Calculated properties

When TaSn2S3Se3 in P3m1 (at 1 GPa) is calculated with DFT (LDA), the cell volume per atom is 21.2 Å^3/atom.